rev-vdW-DF2 run on α-cristobalite SiO2(101) slab bearing 4.9 single silanols (≡Si-OH) per square nanometer of surface, band of the O-H stretch of hydrogen-bonded OH bonded to Hf and Si (one mode per cell) at the reacting site after the step O-H* + HfI4 → O-HfI3* + HI, cell area 1.6 nm² (remark: not checked against measurements; the product may have lower forms) finished: out-of-plane IR intensity per cell = 0.9 km/mol
PBEsol ΔSCF on r2SCAN+rVV10 geometries run on F-terminated monoclinic HfO2(001) (7.6 bridging F/nm²), surface O atom (bonded to 2 Hf, and to Mo of the adsorbate; 0.3 Å below the adsorbate-free surface's top heavy atom) beside intact adsorbed MoF6, surface coverage 0.95 nm⁻² (remark: its lab check passed, but had no case like this; one of several forms of this termination; the surface is metastable, as it has a lower form; partly dissociated, with a bond stretched by over 18%; at best metastable, as a reacted form is lower) finished: O 1s core-level binding energy (CLBE, from the surface's pre-adsorption vacuum level, aligned to one measured peak) = 537.91 eV, ΔBE(O 1s) vs. the substrate peak = 1.39 eV
ωB97M-V//ωB97X-D3(BJ) run on reactant complex of the gas-phase abstraction Rh(Me-amd)(CO)2 + NH2 → Rh(CH3NC(CH2)NCH3)(CO)2 + NH3, doublet; Me-amd: N,N'-dimethylacetamidinate (remark: not checked against measurements) finished: enthalpy change from the free reactants at 298 K = -16.5 kJ mol⁻¹
PBEsol on r2SCAN geometries run on ZrSi2 [Cmcm], Cu on Zr's site, rich limits set by the pure elements or spontaneous vacancies, ignoring other compounds (remark: not checked against measurements) finished: heat of solution of bulk copper at the Zr-rich limit = 3.72 eV, heat of solution of bulk copper at the Si-rich limit = 1.44 eV
PBE0-D3(BJ)/SMD//B3LYP-D4 with no outer waters run on the aqueous conversion of [Ge(C6H4O2)(H2O)] (trigonal pyramidal, singlet, ligand bound by 2 phenolic O) to [Ge(C6H4O2)] (bent, singlet, ligand bound by 2 phenolic O), balanced by liquid water; ligand, in any protonation state: catecholate (remark: not checked against measurements) finished: ΔG°(25 °C) = 8.0 kJ mol⁻¹
DD-r2SCAN run on anatase TiO2, titanium-site aluminum, M_tot = 2 μ_B at q = +1, M_tot = 1 μ_B at q = 0 (remark: the same atoms are lower as another defect) finished: mass-weighted displacement ΔQ between charge states +1 and 0 = 2.44 amu^½ Å, maximum displacement of any atom between the q = +1 and q = 0 geometries = 0.20 angstrom
RPBE//r2SCAN+rVV10 run on clean Cu(111), reaction WCl4* → WCl3* + Cl* (further dissociation; following WCl5 → WCl4* + Cl*; the grafted W is bonded to seven Cu of the surface), 0.88 nm² surface cell (remark: not checked against measurements) finished: Ea = 0.13 eV, ΔE‡_rev = 0.13 eV
r2SCAN ΔSCF run on cubic GaAs, gallium-site bismuth, charge +2, atom: Ga with 4 As at 2.44 to 2.48 Å, 4.1 Å from the defect (remark: such values missed their lab check, which had only other elements; one k-point can split like atoms by about 0.3 eV) finished: Ga 2p XPS chemical shift relative to the defect-free host = 0.51 eV, initial-state term of ΔEB(Ga 2p) (defective minus perfect crystal) = 0.53 eV, screening contribution to the Ga 2p binding-energy shift with respect to the pristine crystal = -0.02 eV
ωB97X-D3(BJ) run on gaseous Ru(C2H4)(CO)4⁻, doublet, in loosely held pieces, anion of: tetracarbonyl(ethylene)ruthenium finished: Hirshfeld partial charge on ruthenium = 0.08 e, Ru Hirshfeld spin population = 0.29
HSE06 run on 4H-SiC [P63mc], Cl on C's site next to interstitial F, 4H polytype, charge -1, spin 1/2, on the hexagonal site of C, about C1 symmetry, nucleus: Si with 3 C at 1.83 to 1.84 Å, 1 Cl at 2.53 Å and 2 Si at 2.64 Å, with the most spin (remark: the isotropic part lacks core polarization) finished: smallest-magnitude principal value of the ²⁹Si hyperfine tensor = -43.5 MHz, ²⁹Si hyperfine parameter A2 (principal values ordered by magnitude) = -43.6 MHz, ²⁹Si HF tensor principal value Aii (largest in magnitude) = -184 MHz
HSE06 on r2SCAN geometries run on amorphous Ga-Zn oxide (Ga:Zn = 1:1), O atom (bonded to 2 Ga and 2 Zn at 1.83 to 2.35 Å), defect-free, quenched sample 8 (remark: such values missed their lab check; a learned potential made the glass) finished: ¹⁷O quadrupole coupling C_Q (eQV_zz/h) = -2.87 MHz
HSE06 run on monoclinic ZrO2 [P21/c], La on Zr's site next to a vacancy of O, charge -2, spin 1/2, on the O site with 3 Zr at a mean 2.09 Å, about C1 symmetry, nucleus: Zr with 6 O at 2.05 to 2.35 Å, 3.31 Å from the atom with the most spin (remark: hardly checked against measurements for such a metal; much of the isotropic part may be the PAW potential's error; the isotropic part is numerically unsure by about 3 MHz; the orbital term is left out, and may be large; the isotropic part lacks core polarization) finished: isotropic ⁹¹Zr HFCC = 10.4 MHz
optB88-vdW//rev-vdW-DF2 run on HCOO on PF3/Rh(111) at a precoverage of 3.0 PF3/nm², surface cell area 1.01 nm² (remark: the same calculation in rev-vdW-DF2 missed its lab check on clean surfaces) finished: formation energy taking H2O(g), CH4(g) and H2(g) as reference states = 0.89 eV, E_ads − E_ads(clean surface), positive if weaker = -0.09 eV
r²SCAN run on amorphous indium-zinc oxide (1:2 In:Zn), O atom (bonded to 2 In and 2 Zn at 1.90 to 2.27 Å), defect-free quenched configuration #7 (remark: such values missed their lab check; a learned potential made the glass) finished: ¹⁷O quadrupole coupling C_Q (eQV_zz/h) = 1.46 MHz, quadrupole asymmetry parameter η = 0.45
r2SCAN+rVV10 run on (0001)-oriented wurtzite Al0.67Sc0.33N between short-circuited titanium-terminated TiN(111) electrodes, 8 cation planes thick, ordered alloy with zigzag chains of the rarer cation, rock-salt TiN strained to fit the film, abrupt single-domain model, with 1/3 H added for each outermost cation at its top interface, polarized toward the top interface, planes counted from the interface that the polarization points away from (remark: not checked against measurements; the electrode is strained by up to 5.6%) finished: layer-averaged cation Bader charge (cation layer 1) = 2.15 e, layer-averaged cation Bader charge (cation layer 2) = 2.23 e, layer-averaged cation Bader charge (cation layer 3) = 2.23 e, layer-averaged cation Bader charge (cation layer 4) = 2.23 e, layer-averaged cation Bader charge (cation layer 5) = 2.23 e, layer-averaged cation Bader charge (cation layer 6) = 2.23 e
HSE06-D3(BJ)//r2SCAN+rVV10 run on β-Si3N4(0001) surface terminated with 6.0 F and 6.0 NH per nm², ligand transfer F* + SiCl3(CH3) → Cl* + SiFCl2(CH3), which hands Cl to a top Si atom (originally bonded to 3 N and 1 F), 1.50 nm² surface cell (remark: r2SCAN+rVV10 missed its lab check on barriers) finished: activation energy Ea, referenced to the adsorbed state = 2.33 eV, apparent activation barrier relative to the separated reactants = 1.84 eV, Ea,rev (from the adsorbed products) = 2.28 eV, overall activation barrier including product desorption (maximum energy increase from any state to a subsequent one) = 2.33 eV
harmonic transition-state theory on optB88-vdW//rev-vdW-DF2 run on decomposition of surface-bound RuF5 to surface-bound RuF4 and F on Ru(0001) with 13.8 coadsorbed Al atoms per nm², surface cell area 1.02 nm² (remark: the same calculation in rev-vdW-DF2 missed its lab check on clean surfaces' barriers; may be too fast, as any rise to the separated fragments isn't counted; further bonds break past the saddle) finished: log10 γ at 300 °C, γ = reaction probability per gas-surface collision = 0.0
PW6B95-D3(BJ)//ωB97X-D3(BJ) run on gas-phase protolysis Pt(MeCp)(CH3)Cl2 + HCl → Pt(MeCp)Cl3 + CH4 (remark: the same calculation in ωB97M-V missed its lab check on transition metals' reaction enthalpies) finished: enthalpy change from reactants to products at 298 K = -25.9 kJ mol⁻¹
DD-PBE0 on HSE06 geometries run on alpha-Al2O3 [R-3c], Cl on O's site next to Ga on Al's site, charge +2, spin 1/2, about C1 symmetry, nucleus: O with 4 Al at 1.90 to 2.10 Å, 2.34 Å from the atom with the most spin finished: ¹⁷O isotropic hyperfine coupling constant = -46.5 MHz, anisotropic ¹⁷O hyperfine coupling constant b (A∥ = a + 2b) = -51.1 MHz, ¹⁷O quadrupole coupling constant = -3.59 MHz, Voronoi spin population of the atom = 0.300 electrons
r2SCAN-D4//ωB97X-D3(BJ) run on gas-phase dissociation As(OH)(OiPr)2 → As(OiPr)2 + OH (remark: not checked against measurements) finished: bond dissociation energy (BDE) at 0 K = 3.77 eV
LAK ΔSCF on r2SCAN geometries run on amorphous 3:2:1 indium-gallium-zinc oxide, Zn atom (neighbours O at 2.01, 2.02, 2.04, 2.15 and 2.22 Å; nearest metal Ga at 2.96 Å; 3.84 Å from the defect) at an O vacancy (charge +2; the missing O was bonded to 1 In and 2 Ga; nearest metals Ga at 1.7 Å, In at 2.3 Å, Ga at 2.9 Å, Ga at 3.0 Å and In at 3.5 Å) (remark: not checked against measurements; a learned potential made the glass; without the cell's charged background, about 0.2 eV higher per unit of positive charge) finished: Zn 2p XPS binding energy shift vs. the mean over Zn atoms in the defect-free film = 0.18 eV
ωB97M-V/SMD//B3LYP-D4 with no outer waters run on [Au(SO4)(OH)(H2O)2] in water, square planar, singlet, ligand bound by 1 sulfuryl O; ligand, in any protonation state: sulfate finished: IAO charge on Au = 1.50 e, IAO charge on the SO4 ligand = -1.43 e, ⟨q_IAO⟩ of the H₂O ligands = 0.19 e, IAO fragment charge of the hydroxido ligand = -0.46 e, net atomic charge of the most positive H from IAO population analysis = 0.466 e
PBE0-D3(BJ)//ωB97X-D3(BJ) run on complex between the products In(PH2)F2 and HF of the gas-phase InF3 + PH3 protolysis, in the singlet electronic state (remark: not checked against measurements) finished: enthalpy change from the free reactants at 298 K = -100.7 kJ mol⁻¹
r2SCAN+rVV10 run on amorphous InGaZnO4 surface with 6.9 OH groups per nm², band of the bend of OH bonded to Ga and In (the higher in wavenumber of 2 such; one mode per cell) at the reacting site before the step O-H* + O-SiH2(NHtBu)* → (O)2SiH2* + tBuNH2 (earlier: SiH2(NHtBu)2 binds at O-H and loses NHtBu as tBuNH2), cell area 1.2 nm² (remark: not checked against measurements; one small patch, and a learned potential made the glass) finished: out-of-plane IR intensity per cell = 4.8 km/mol